When wurtzite Al0.75Sc0.25N with B on 8.33% of the cation sites (stress-free, one quasi-random Al32Sc12B4N48 cell, uniform polarization reversal through the layered hexagonal structure) is calculated with DFT-PBEsol (remark: not checked against measurements), the ferroelectric switching barrier is 129.4 meV per formula unit and the relative energy of the reversed state (initial state = 0, dopants not redistributed) is 5.7 meV per formula unit.
When amorphous indium zinc oxide (In:Zn = 1:2 in atomic ratio) with interstitial hydrogen (-1 charge state, OH with O bonded to Zn×3 (1.97/2.02/2.14 Å), d(H···O) = 2.38 Å to the next O) is calculated with DFT (r2SCAN) (remark: a learned potential made the glass; this method's wavenumbers just missed their lab check), the harmonic wavenumber of the O–H stretching mode is 3670 cm^-1, the O-H bond length is 0.969 Å and the Bader atomic charge of H is 0.58 e.